Calculated properties

With DFT (r2SCAN), we obtain for YPb2 [Cmcm] (+1.5% biaxial strain in the (100) plane) a maximum distance from Y to its first-shell neighbors of 4.038 Å.
With DFT (PBEsol), we obtain for Co₃GaMg₂ [No. 166] (under biaxial strain of +2% in the (0001) plane, other dimensions fixed) a total magnetic moment per atom of 0.6 μB per atom.
Calculations on Ag₂AlBSe₄ [No. 82] with PET-OMAD-S (machine-learned potential) yield a C44 of 14.08 GPa, a Poisson's ratio ν_H in the Hill approximation of 0.386, a v_L (polycrystal) of 4.066 km s⁻¹, a speed of sound (shear waves, polycrystal) of 1.754 km s⁻¹ and a θ_D from elastic constants of 212.8 K.
With WC, we obtain for rock-salt CsF [Fm-3m] an effective mass of electrons of 0.41 m0.